Computed values

When a SbTeSe(100) slab in C2/m (18.8 Å thin film) is calculated with r2SCAN, the computed band-gap energy is 0.00 eV.

When Ni substituting for Rh in Rh2Pd in I4/mmm (1 in 18) is calculated with PBEsol, the substitution energy E_sub is 0.13 eV.

When a Se dopant on an Al site (Se_Al) in double perovskite Sr2AlNbO6 (site fraction 1/4) is calculated with LDA, the computed widest DOS gap near the Fermi level E_F is 2.468 eV and the computed energy gap between occupied and unoccupied states is 0.000 eV.

When a Hf dopant on a La site (Hf_La) (8-fold site) in La4CuO7 in C2/m (doped with 8.33% hafnium) is calculated with r2SCAN, the D(E) averaged from about 0.4 eV below to about 0.4 eV above E_F is 0.095 states/eV per atom.

We ran HISS on an InVSe2(11-20) slab in P-6m2 (6.6 Å thin film) (remark: doubtful: it includes the strain energy of another functional's geometry) and found that its specific surface energy is 0.56 J m⁻².

We ran PET-MAD-S 1.6 (machine-learned potential) on a Ba dopant on an Ac site (Ba_Ac) in Na2AcBiSe4 in P2/m (site fraction 1/4) and found that its substitution energy E_sub is 0.71 eV.

When SrAgAl6 in P4/mmm is calculated with r2SCAN, the D(E) averaged from about 0.4 eV below to about 0.4 eV above E_F is 0.258 states/eV per atom.

When a neutral Al vacancy (site 3 of 3) in LaY2Al9 in C2/m (36-atom cell, from the pure elements) is calculated with PBEsol, the formation energy E_f is 1.40 eV.